First-principles data

bare RuAl(110), C atom (bonded to H and 2 C; one of 2 alike) of intact adsorbed Pt(MeCp)Me3, coverage 1.00 per nm²
functional: r2SCAN ΔSCF on r2SCAN+rVV10 geometries
remark: its lab check passed, but had no case like this; partly dissociated, with a bond stretched by over 18%; at best metastable, as a reacted form is lower
carbon 1s electron binding energy below the Fermi level after calibration against a single experimental peak: 283.56 eV

RuCp2 adsorbed on 4H-SiC(0001), with one H on each top Si atom, coverage 1.02 per nm², intact
functional: r2SCAN+rVV10
Bader net charge on the adsorbed molecule or its fragments: -0.01 e
adsorption-induced vacuum level shift: -0.09 eV

reaction NClBr₂(g) + e⁻ → NClBr(g) + Br⁻(g)
functional: ωB97M-V//ωB97X-D3(BJ)
remark: not checked against measurements
thermodynamic threshold (T = 0 K): -2.20 eV

Si(100)-(2×1), with one H on each dimer atom, band of the Si-H stretch of SiH bonded to three Si (one mode per cell) at the reacting site after the step Si-H* + SiMe3Cl → Si-SiMe3* + HCl, 1.2 nm² cell
functional: r2SCAN+rVV10
remark: the product may have lower forms
harm. freq.: 2180 1/cm
anharmonic wavenumber estimated from a Morse potential: 2102 1/cm
harmonic band position after H → D exchange: 1567 1/cm

fcc copper, Au_Cu–V_Cu complex, in the lowest form on its migration path
functional: PBEsol
remark: a rival form or path lies close; this method missed its lab check
relaxation volume ΔV_rel: 2.3 Å³

Al(CH₃)₃Cl(ads) + TiCl₃(ads) → Al(CH₃)₂Cl(ads) + Ti(CH₃)Cl₃(ads) on Al-terminated γ-TiAl(110)
functional: optB88-vdW//rev-vdW-DF2
remark: this method puts whole depositions too far uphill
energy of reaction with all species adsorbed separately: -0.82 eV

IrI₂/Ir(111)
functional: rev-vdW-DF2
shortest adsorbate-surface Ir-Ir bond length: 2.50 Å
nearest surface Ir distance from adsorbate I: 2.73 Å
longest intra-adsorbate Ir-I bond length: 2.63 Å

nitrogen dangling bond with two N–Si back bonds near the interface between SiO₂ and Si₃N₄, 3.7 Å into the amorphous Si3N4 from interface 2
functional: HISS
remark: one site in one model; shallow levels aren't counted; the defect moves or rebonds away from this site
lowest-formation-energy charge state with the Fermi level at the valence band edge of amorphous Si₃N₄: 2 e
charge state of lowest formation energy at the conduction band minimum of amorphous Si₃N₄: -1 e

ordered Hf₀.₅Zr₀.₅O₂ (Pc, #7), Co_Hf, net spin 3 μB at charge -2 and 2 μB at charge -3
functional: r²SCAN
remark: the host also self-traps holes; such values missed their lab check
photoluminescence linewidth at 0 K for recombination of a valence-band hole with the defect in charge state -3: 0.46 eV

substitutional N at the O site in a-InGaZnO with In:Ga:Zn = 4:1:1, at an O site originally bonded to In at 2.05 Å, In at 2.18 Å, In at 2.26 Å, In at 2.46 Å, Fermi level at the conduction band minimum, against ½N2 and ½O2
functional: r²SCAN
remark: a learned potential made the glass; not checked against measurements, and a related check on crystals missed; one site in one model
formation energy in charge state +1: 5.03 eV
formation energy in charge state -1: 4.74 eV

reaction between the adsorbates Al(N(CH₃)₂) and H that leaves one Al adatom and surface-bound HN(CH₃)₂ on NiAl(110) terminated by aluminum and nickel
functional: RPBE//rev-vdW-DF2
remark: the saddle is only one stage's, and another may be higher; DFT didn't follow the whole path
E_act vs. separately adsorbed reactants: 1.62 eV

SiH₃(NiPr₂) on the bare tungsten (110) surface, coverage 0.88 per nm², intact
functional: r2SCAN+rVV10
remark: partly dissociated, with a bond stretched by over 18%; at best metastable, as a reacted form is lower in r2SCAN+rVV10
surface distortion energy: 0.17 eV
E_def(adsorbate): 2.80 eV
adsorbate-slab interaction energy, excluding deformation energies: -6.66 eV
adsorption energy contribution from nonlocal vdW correlation: -0.65 eV

O₂Si-back-bonded Si dangling bond near the SiO₂/Si(001) interface of model 2, 0.9 Å into the amorphous SiO2 from interface 1, total charge 0, reaction: Si• + H2O → Si-OH + H
functional: r2SCAN+rVV10
remark: one path at one site in one model; the bonds that change differ from those named; not checked against measurements
reverse activation energy: 0.53 eV

C (Fd-3m), Br on C's site, charge +1, no free-carrier scattering, 1e20 defects/cm³
functional: r2SCAN + T-matrix and Boltzmann transport
remark: this method missed its lab check on dopants that give free carriers
κL at 200 K: 666 W/m·K
κL at 400 K: 374 W/m·K
κL at 600 K: 344 W/m·K

β-Si3N4(0001) with 6.0 NH2 and 6.0 NH per nm², reaction N-H* + HfCp(NMe2)3 → N-Hf(C5H5)(NMe2)2* + HNMe2 (first ligand exchange), 1.50 nm² cell
functional: r2SCAN+rVV10
product-state bond length of the newly formed Hf–N bond: 2.06 Å

amorphous indium gallium zinc oxide with an atomic ratio of In:Ga:Zn = 1:4:1, O atom (bonded to 2 Ga and 1 Zn; 3.95 Å from the defect) at interstitial H (charge -1; as a hydroxyl; nearest metals Ga at 2.4 Å, Ga at 2.4 Å, Ga at 2.5 Å, In at 2.7 Å and In at 2.9 Å)
functional: r²SCAN
remark: such values missed their lab check; a learned potential made the glass; metals trap two of the electrons, and in HSE06 such forms are almost never as stable as charge +1; includes a lasting rearrangement of the glass; the sign means little, as η is near 1
oxygen-17 quadrupolar coupling C_Q: -5.67 MHz
asymmetry parameter η of the electric field gradient tensor: 0.91

polar orthorhombic (Pca21) Hf₀.₅Zr₀.₅O₂ with Er on 6.25% of the cation sites and compensating vacancies on 1.56% of the O sites, (111) film at -2% biaxial strain, one quasi-random Hf15Zr15Er2O63 cell
functional: LDA
remark: not checked against measurements
a: 5.156 Å
b-axis lattice constant: 4.979 Å
unit-cell edge c: 5.021 Å

rutile-type TiO₂, (100) film strained 25% of the way to the lattice of MoO2, space group Pnnm, the ideal rutile cell's axes
functional: r2SCAN+rVV10
remark: not checked against measurements; from finite fields, so perhaps 2-3% low
ε∞,aa: 6.23
ε^∞_bb: 6.29
ε∞ along c: 7.61

amorphous SiO₂ with 4.1 OH/nm², reaction O-H* + Ru(EtCp)2 → O-Ru(EtCp)* + EtCpH (Ru(EtCp)2 = bis(ethylcyclopentadienyl)ruthenium) at a full inhibitor layer of dichlorodimethylsilane (bound by SiMe2Cl2 + H* → SiC2H6Cl* + HCl; 2.8 per nm²), 1.45 nm² cell, gas at 10 Pa
functional: transition-state theory on HSE06-D3(BJ)//r2SCAN+rVV10
remark: not checked against measurements; one patch of a glass that a learned potential made; the slab has a lower form; with estimated vibrations
Arrhenius activation energy at 250 °C, relative to the adsorbed state: 2.59 eV
common logarithm of the forward reaction rate coefficient (per second, from the adsorbed state) at 250 °C: -13.9
decadic logarithm of the reverse reaction rate constant, k in s⁻¹, at 250 °C: 8.7
−kB d ln k_des/d(1/T) of the gaseous product at 250 °C: 0.64 eV
log10[k_des(product) (s⁻¹)] at 250 °C: 11.6
log10 of the reactive sticking probability at 250 °C: -26.7

wurtzite zinc oxide, vanadium dopant on a Zn site, charge +3, no free-carrier scattering, averaged over directions
functional: PBEsol (partly with r2SCAN force constants) + T-matrix and Boltzmann transport
remark: the same calculation in r2SCAN missed its lab check on dopants that give free carriers; the defect's scattering is probably a little low
lattice heat conductivity for 1 × 10¹⁷ defects per cubic centimetre at 300 K: 46.3 W/m·K
lattice thermal conductivity κL (300 K, 1e18 defects/cm³): 45.7 W/m·K
lattice thermal conductivity at 300 K for a defect concentration of 1 × 10¹⁹ cm⁻³: 41.0 W/m·K
lattice thermal conductivity at 300 K for a defect concentration of 1 × 10²⁰ cm⁻³: 25.5 W/m·K
lattice thermal conductivity at 300 K for a defect concentration of 1 × 10²¹ cm⁻³: 10.2 W/m·K

Pca2₁ HfO₂ with Ca on 6.25% and Mo on 6.25% of the cation sites, stress-free, one quasi-random Hf28Ca2Mo2O64 cell, uniform polarization reversal with the polar and spacer layers swapping roles
functional: PBEsol
remark: the same calculation in r2SCAN+rVV10 missed its lab check; another path to the same state is lower; real films switch at far lower fields
homogeneous-switching coercive field from the path's steepest slope, forward: 10.3 MV/cm
intrinsic coercive field from the maximum slope of the switching path, backward: 11.3 MV/cm

wurtzite ZnO doped with 4.17% Ca on the cation sites, stress-free, one quasi-random Zn46Ca2O48 cell, single domain
functional: r2SCAN+rVV10
remark: not checked against measurements
piezoelectric modulus e33: 1.39 C/m2
piezoelectric modulus e31: -0.67 C/m2
piezoelectric modulus e15: -0.52 C/m2
effective piezoelectric stress coefficient e31,f of a clamped film: -1.46 C/m2

gaseous OsS, name: osmium monosulfide
functional: B2GP-PLYP-D3(BJ)//ωB97X-D3(BJ)
remark: not checked against measurements; includes a large, rough spin-orbit shift
EA_vert: 2.18 eV
EA_ad: 2.19 eV
anion vertical detachment energy: 2.20 eV

MFM capacitor at 0 V (ferroelectric: tetragonal P4mm BaTiO₃ (001), both electrodes: Fe (001)), 17 cation planes thick, ending in TiO2, bcc Fe strained to fit the film, abrupt single-domain model
functional: PBEsol on r2SCAN+rVV10 geometries
remark: not checked against measurements; carriers spilled into the film in r2SCAN+rVV10, so barriers and fields reflect a pinned band edge, not the interface
normal component of the electric field within the film (negative if directed against the polarisation): -0.9 MV/cm

nickel monosilicide (Pnma, #62), freestanding 1.17 nm thick membrane with (010) surface orientation, made, 7 atomic layers
functional: RPBE on rescaled r2SCAN geometries
remark: not checked against measurements
excess energy with respect to bulk at 0 K: 0.214 eV per atom
excess energy normalized by the nominal surface area at 0 K: 1.64 J m⁻²

dissociative (e,2e) reaction of gas-phase SbBr₂ leading to neutral SbBr and the Br⁺ ion
functional: CCSD(T)//ωB97X-D3(BJ)
remark: not checked against measurements
thermodynamic threshold (T = 0 K): 14.25 eV

reduced-density amorphous InGaZnO₄ (ρ = 5.24 g cm⁻³), Zn atom (bonded to 4 O at 1.91 to 2.08 Å), defect-free, quenched sample 1
functional: HSE06 on r2SCAN geometries
remark: such values missed their lab check; a learned potential made the glass
⁶⁷Zn NQCC (C_Q): 25.1 MHz

amorphous In-Ga oxide (In:Ga = 1:5), Ga atom (bonded to 4 O; to 6 O without the defect; 2.00 Å from the defect) at an O vacancy (charge +2; the missing O was bonded to 2 In and 2 Ga; nearest metals Ga at 2.0 Å, In at 2.4 Å, In at 3.0 Å, Ga at 3.1 Å and In at 3.3 Å)
functional: HSE06 on r2SCAN geometries
remark: such values missed their lab check; a learned potential made the glass; includes a lasting rearrangement of the glass
NQCC C_Q for Ga-71: -40.4 MHz

Mo((CH3)3CN)2(N(CH3)2)2 adsorbed on Mo(111)
functional: optB88-vdW//rev-vdW-DF2
remark: the same calculation in rev-vdW-DF2 missed its lab check; some starts fell apart, so it may be short-lived
surface binding energy of the adsorbate, Eb (negative if bound): -4.68 eV
formation energy taking Mo(s), CH₄(g), NH₃(g) and H₂(g) as the reference states: 5.44 eV

bulk crystalline ZrF₄ (C2/c), etch reaction ZrF4(s) + CH4(g) → ZrF3(CH3)(g) + HF(g)
functional: RPBE//r2SCAN+rVV10
remark: only r2SCAN+rVV10 has a lab check's verdict
overall ΔE per removed atom: 2.70 eV

the gas-phase dissociation IrO2I2 → IrO2I + I
functional: B2GP-PLYP-D3(BJ)//ωB97X-D3(BJ)
remark: not checked against measurements; spin-contaminated
bond dissociation energy at 0 K: 0.28 eV

isolated slab with 8 metal-atom layers built from bulk P21/c ZrO₂ in the (1̄01) orientation, 2×1 cell, bare
functional: r2SCAN+rVV10
remark: not checked against measurements
average cation Bader charge in cation layer 1 from the surface (averaged over both surfaces): 2.59 e
average cation Bader charge in cation layer 2 from the surface (averaged over both surfaces): 2.66 e
average cation Bader charge in cation layer 3 from the surface (averaged over both surfaces): 2.67 e
average cation Bader charge in cation layer 4 from the surface (averaged over both surfaces): 2.68 e